{"compound": "SrRhGe", "space_group": "P4/nmm", "method": "r²SCAN+rVV10", "volume [Å³ per atom]": 25}
{"compound": "Y₅SnS₅", "space_group": "C2/m", "method": "r²SCAN+rVV10", "volume [Å³ per atom]": 25}
{"compound": "LaCu3Si", "space_group": "Cmcm", "method": "DFT-r2SCAN", "volume [Å³ per atom]": 17}
{"compound": "CoCrPaO₆", "space_group": "P1̄", "method": "r²SCAN+U", "volume [Å³ per atom]": 12}
{"compound": "Sn₅PSe₄", "space_group": "I4/mmm", "method": "r²SCAN+rVV10", "volume [Å³ per atom]": 26}
{"compound": "Li₂HgGeSe₄", "space_group": "I4̄2m", "method": "r²SCAN+rVV10", "volume [Å³ per atom]": 24}
{"compound": "KVOF₃", "space_group": "Pnma", "method": "r²SCAN+U", "volume [Å³ per atom]": 15}
{"compound": "K₂CuAs", "space_group": "Cmcm", "method": "r²SCAN+rVV10", "volume [Å³ per atom]": 27}
{"compound": "Rb3Mn2Cl8", "space_group": "C2/m", "method": "r²SCAN+U+rVV10", "volume [Å³ per atom]": 30}
{"compound": "Ti₆SnBi", "space_group": "Pm3̄", "method": "DFT-r2SCAN", "volume [Å³ per atom]": 19}
{"compound": "La₂Pt₃Zn₆", "space_group": "P6̄2m", "method": "DFT-r2SCAN", "volume [Å³ per atom]": 19}
{"compound": "Rb₂CaThTe₄", "space_group": "P2/m", "method": "r²SCAN+rVV10", "volume [Å³ per atom]": 39}